Simulation summary

formula, symmetry, theory, formation energy from the elements [eV atom⁻¹], experimental value
PbMg2ZnSe4, Pm, DFT (PBEsol), -0.8, -
wurtzite AlSb, P63mc, AM05, -0.1, "AlSb (zincblende, F-43m): formation enthalpy = -50.2 kJ/mol (300 K)"